DFT results

compound & symmetry & system & functional & remark & result \\
\hline
Li$_{2}$Mg$_{2}$NiIrSn$_{2}$ & #115 & 193Ir Mössbauer spectrum & DFT (r2SCAN) & - & quadrupole splitting (QS) at the Ir site 0.05 mm/s \\
CaScAu$_{2}$Si$_{2}$ & #187 & 197Au Mössbauer spectrum & DFT (r2SCAN) & - & quadrupole splitting (QS) at the Au site 3.29 mm/s; principal component of the electric field gradient at the gold site 31.0 ×10²¹ V/m²; η of the EFG at Au 0.00 \\
BaMnCuAs$_{2}$ & #119 & - & r2SCAN with spin–orbit coupling & - & magnetocrystalline anisotropy energy per unit volume -0.14 MJ/m³; E$_{MCA}$ -0.094 meV per magnetic atom \\
TmAu$_{4}$ & #87 & - & DFT (r2SCAN) & - & principal component of the electric field gradient at the gold site -8.08 ×10²¹ V/m²; η of the EFG at Au 0.65; magnitude of the Au quadrupole coupling constant 107 MHz; highest pure quadrupole resonance frequency of gold 57.0 MHz \\
Rh$_{3}$Pd$_{2}$B$_{2}$ & #12 & - & DFT (r2SCAN) & - & elastic constant C$_{15}$ -0.5 GPa; elastic constant C$_{25}$ -4.3 GPa; elastic constant C$_{35}$ -10.4 GPa \\
TbSF & #129 & S on the F site & DD-RSH-CAM & 4f levels left out & (+/−) defect level above the top of the valence band 1.20 eV; (+/−) defect level below the bottom of the conduction band 1.43 eV \\
LaScTeO$_{6}$ & #163 & electrons & HSE06 with spin–orbit coupling & - & maximum power factor divided by relaxation time at 300 K with a Seebeck coefficient magnitude of at least 100 μV/K 11 ×10¹⁰ W/(m K² s) \\
BiOBr monolayer/TiN (110) & - & - & r2SCAN+rVV10 with HSE06 band edges & the sheet didn't stay whole; this method failed a lab check: a barrier's change between two contacts, against spectra & n-SBH -0.822 eV \\
Zr$_{2}$N$_{2}$Se & #194 & - & r2SCAN with spin–orbit coupling & The undoped crystal's own electrons and holes change the coefficient by 10 μV/K or more up to 10¹⁸ per cm³ at 600 K and up to 10¹⁹ at 900 K, and the second set's often at heavier doping and lower temperature too. Those values hang on the gap, and on giving electrons and holes the same relaxation time. r2SCAN usually makes a gap too narrow. HSE06 gives these bands a gap of 1.13 eV & undoped thermopower S at 600 K with relaxation time inversely proportional to the DOS -54 μV/K \\
V$_{7}$Sn & #139 & - & r2SCAN with spin–orbit coupling & - & magnetocrystalline anisotropy energy per unit volume 0.059 MJ/m³; E$_{MCA}$ 0.0085 meV per magnetic atom \\
LaAu$_{3}$Al & #194 & - & DFT (r2SCAN) & - & principal component of the electric field gradient at the gold site -21.7 ×10²¹ V/m²; η of the EFG at Au 0.23 \\
Ca$_{4}$GeP$_{4}$ & #137 & P interstitial & hybrid DFT (HSE06) & - & (+/0) defect level above the top of the valence band 0.78 eV; (+/0) defect level below the bottom of the conduction band 0.03 eV \\